Sr3ZnIn [Cmcm], (001) surface, film 8.5 angstroms in thickness; rev-vdW-DF2 (remark: doubtful: it includes the strain energy of another functional's geometry); surface energy: 0.59 J/m2
Ta3B2 [P4/mbm], (101) surface, film 4.3 angstroms in thickness; HSE12s (remark: doubtful: it includes the strain energy of another functional's geometry); surface energy: 3.98 J/m2
MgLaPd2Al [P4/nmm], (100) surface, 12.8 Å film; DFT (LDA) (remark: doubtful: it includes the strain energy of another functional's geometry); surface energy: 1.17 J/m2
Ti3V2N4 [C2/m], (001) surface, 6.2 Å film; BEEF-vdW (remark: doubtful: it includes the strain energy of another functional's geometry); surface energy: 2.35 J/m2